Computed values

* Ru-for-Ir substitution in amorphous Ir$_{45}$Ta$_{55}$, sample mean, one value per site: PBEsol on r2SCAN geometries (remark: not checked against measurements; a learned potential made the glass; only 2 sites gave a value; sites were chosen for an easy hop of the host's atom) impurity–vacancy binding energy with a neighboring V_Ir (positive values mean attraction) -0.06 eV, jump barrier into an adjacent iridium vacancy 1.02 eV